Computed values

Within r²SCAN+rVV10, the reaction SiH3Cl → SiH3* + Cl* (opening one of the surface's Si-Si bonds) on Cl-passivated Si(100)-2×1 with each dimer atom bonded to one Cl (surface cell area 1.18 nm²) is found to have a length of the new Si-Si bond in the product of 2.36 Å and a length of the new Cl-Si bond in the product of 2.07 Å.